According to PBEsol ΔSCF on r2SCAN+rVV10 geometries, a Ru atom (in C10H9Ru; bonded to 10 C) of the adsorbed product of the step RuCp2 → C10H9Ru* + H* (RuCp2 dissociates at a C-H bond of a ring) on O-precovered Ru(0001) (0.25 ML, hcp sites, 2×2) (at a coverage of 0.99/nm²) (remark: its lab check passed, but had no case like this; the product may have lower forms; less sure for a transition metal in a compound) has a Ru 3d5/2 core-level binding energy (CLBE, Fermi-level reference, aligned to one measured peak) of 280.00 eV and a Ru 3d5/2 chemical shift referenced to the substrate's own Ru 3d5/2 line of 0.01 eV.